Calculations on TiAg in P4/mmm with r²SCAN yield a density of 7.52 g cm⁻³, a formation energy with respect to competing phases of 48 meV/atom, a cohesive energy of the solid of 3.78 eV atom⁻¹ and a DOS(E_F) of 0.74 per eV per atom.